{"formula": "wurtzite GaN with La on 16.7% of the cation sites", "case": "(0001) film at +3% biaxial strain, one quasi-random Ga40La8N48 cell, single domain", "xc": "DFT-LDA", "remark": "the same calculation in r2SCAN+rVV10 missed its lab check", "d33,f along the film normal [pm/V]": 5.31}
{"formula": "a-Ga-Zn-O (cation ratio Ga:Zn = 1:2)", "case": "Ga atom (neighbours O at 1.84, 1.84, 1.85 and 1.86 Å; nearest metal Zn at 2.76 Å), non-defective cell, melt-quench realization 1", "xc": "r²SCAN ΔSCF", "remark": "not checked against measurements; a learned potential made the glass", "Ga 2p core-level shift (CLS) from the mean Ga binding energy in the pristine film [eV]": -0.05}
{"formula": "amorphous HfO2 with 6.7 OH per nm²", "case": "reaction O-H* + HfCp2Cl2 → O-Hf(C5H5)2Cl* + HCl (HfCp2Cl2 = dichlorobis(cyclopentadienyl)hafnium) at a full inhibitor layer of (dimethylamino)trimethylsilane (bound by SiMe3(NMe2) + H* → SiC3H9* + C2H7N; 2.5 per nm²), less one molecule per cell,, 1.19 nm² cell", "xc": "optB88-vdW//r²SCAN+rVV10", "remark": "not checked against measurements; from a constrained structure, not a true saddle; one patch of a glass that a learned potential made", "ΔE_TS (vs. separated reactants) [eV]": 0.30, "surface reaction barrier starting from the adsorbed state [eV]": 1.60, "TS energy on the inhibited surface relative to that on the uninhibited surface, each at its best site [eV]": 0.98}
{"formula": "[Ce(C3H3O4)(OH)(H2O)6]2+ in water", "case": "square antiprismatic, singlet, ligand bound by 1 carboxyl O, protonated at carboxyl O; ligand, in any protonation state: malonate", "xc": "B3LYP-D4/C-PCM with no outer waters", "highest normal-mode frequency (harmonic) [1/cm]": 3831}